Simulation summary

Within Boltzmann transport at a constant relaxation time (r2SCAN's bands fitted to HSE06's, with spin-orbit coupling), potassium gold antimonide (K3Au3Sb2) (R-3m) (temperature: 600, bands: hse06, doping: 20) is found to have an n-type Seebeck coefficient S (CRTA, n = 10²⁰ cm⁻³, T = 600 K) of -136 μV/K, an electron conductivity effective mass m*_c (n = 10²⁰ cm⁻³, T = 600 K) of 0.28 m0, an n-type Fermi surface complexity factor N_v*K* at 10²⁰ cm⁻³ and 600 K of 2.9, a doping-optimized n-type power factor at 600 K for a 10 fs scattering time of 27.1 μW/(cm K²), an n-type PF_max (best axis, 600 K, τ = 10 fs) of 32.8 μW/(cm K²) and a peak σS² along the most favorable axis relative to σS² along the least favorable axis at equal n-type doping (600 K) of 2.5.

potassium gold telluride (KAuTe) (Cmcm) (temperature: 600, doping: 20) was studied in a constant relaxation time in r2SCAN, where its n-type Seebeck coefficient S (CRTA, n = 10²⁰ cm⁻³, T = 600 K) equals -141 μV/K and its S (p-type, 10²⁰ cm⁻³, 600 K, constant τ) equals 252 μV/K.

Within Boltzmann transport at a constant relaxation time (r2SCAN's bands fitted to HSE06's, with spin-orbit coupling), ZrCl3 (C2/m) (temperature: 600, bands: hse06, doping: 20) is found to have an n-type Seebeck coefficient S (CRTA, n = 10²⁰ cm⁻³, T = 600 K) of -326 μV/K, an electron conductivity effective mass m*_c (n = 10²⁰ cm⁻³, T = 600 K) of 2.89 m0, an n-type Fermi surface complexity factor N_v*K* at 10²⁰ cm⁻³ and 600 K of 1.0, a doping-optimized n-type power factor at 600 K for a 10 fs scattering time of 16.5 μW/(cm K²), an n-type PF_max (best axis, 600 K, τ = 10 fs) of 30.7 μW/(cm K²) and a peak σS² along the most favorable axis relative to σS² along the least favorable axis at equal n-type doping (600 K) of 8.5.

Cu2ZnSiTe4 (Pmm2) (temperature: 600, doping: 20) was studied in a constant relaxation time in r2SCAN with spin-orbit coupling, where its n-type Seebeck coefficient S (CRTA, n = 10²⁰ cm⁻³, T = 600 K) equals -40 μV/K and its S (p-type, 10²⁰ cm⁻³, 600 K, constant τ) equals -8 μV/K.